r²SCAN+rVV10 run on wurtsalt ZnZrN2(11-20) surface finished: surface energy = 1.85 J m⁻²
r²SCAN, with independent particles run on ScMoGe (Pnma) finished: extinction coefficient κ of the film at a wavelength of 365 nm = 2.73, film RI at 365 nm = 2.69